{"formula": "TaNbPt2", "sg": "C2/m", "xc": "mBEEF", "remark": "doubtful: it includes the strain energy of another functional's geometry", "enthalpy of mixing ΔH_mix from the Pmma end members NbPt and TaPt [meV/atom]": -4.677}